## a Ga dangling bond (backed by three N) near the interface of SiO2 on the polar faces of Al0.25Ga0.75N, 0.6 Å into the Al0.25Ga0.75N from interface 1, the metal face, (0001), of Al0.25Ga0.75N against SiO2, total charge 0, reaction: among the atoms of Ga• + NH3, a step that breaks N-H and forms Ga-H
HSE06 results
remark: one path at one site in one model; a more direct path may be much lower; not checked against measurements
energy of the transition state relative to the neutral dangling bond alone and NH3 in the gas: 0.48 eV